{"compound": "HCOOH* → HCOO* + H* on Rh(211) precovered with 5.6 Cl/nm²", "system": "1.07 nm² of surface per periodic cell", "method": "r2SCAN+rVV10//rev-vdW-DF2", "remark": "the same calculation in rev-vdW-DF2 missed its lab check on clean surfaces' barriers; any barrier to entering the layer is left out; the slab's lower magnetic state isn't used", "transition-state level on the energy profile, with the gas-phase reactant as zero [eV]": -0.22}